Computed values

Compound	Symmetry	Case	Theory	Remark	Defect formation enthalpy ΔH_f [eV]
MnRhAsO	P4/nmm	neutral vacancy on the manganese sublattice, 32-atom cell, chemical potentials of the pure elements	r2SCAN+rVV10	doubtful: it includes the strain energy of another functional's geometry	1.52
Y6GaBi2	P-62m	neutral vacancy on the yttrium sublattice (11-fold site), 27-atom cell, chemical potentials of the pure elements	HSE06	doubtful: it includes the strain energy of another functional's geometry	1.77
Hf2Zn3In	Fmmm	neutral indium antisite on the hafnium site (next to 2 Hf, 2 In and 10 Zn), 36-atom cell, chemical potentials of the pure elements	SevenNet-l3i5 (machine-learned potential)	-	0.47
Ga7PAs5Sb	Cm	neutral gallium antisite on the arsenic site (site 3 of 5), 42-atom cell, chemical potentials of the pure elements	r2SCAN+D3(BJ)-ATM	doubtful	2.23
Sc3Te4	Pbam	neutral vacancy on the tellurium sublattice (4-fold site), in the scandium-rich limit, using a cell of 28 atoms	r2SCAN	-	1.40
Pb4SSe3	Imm2	neutral Se vacancy (site 1 of 2), 32-atom cell, from the pure elements	vdW-DF3-opt1	doubtful: it includes the strain energy of another functional's geometry	2.23
Ga5Al7	C2/m	neutral vacancy on the gallium sublattice (next to 8 Al and 4 Ga), in the aluminum-rich limit, using a cell of 36 atoms	r2SCAN+D4	doubtful	0.46
Zr3AlC	Cmcm	neutral C vacancy, 30-atom cell, from the pure elements	PBEsol	-	2.64
BaFeCoP2	I-4m2	neutral vacancy on the iron sublattice, 25-atom cell, chemical potentials of the pure elements	SevenNet-l3i5 (machine-learned potential)	-	1.12
BaMgSi	Pnma	neutral magnesium antisite on the barium site, 24-atom cell, chemical potentials of the pure elements	SevenNet-l3i5 (machine-learned potential)	-	1.17
ordered Hf0.5Ti0.5N	R3m	neutral hafnium antisite on the titanium site, 28-atom cell, chemical potentials of the pure elements	HSE06	doubtful: it includes the strain energy of another functional's geometry	0.06
NaSrTa2O6	Cmmm	neutral vacancy on the tantalum sublattice, 30-atom cell, chemical potentials of the pure elements	MACE-MPA-0 (machine-learned potential)	-	7.42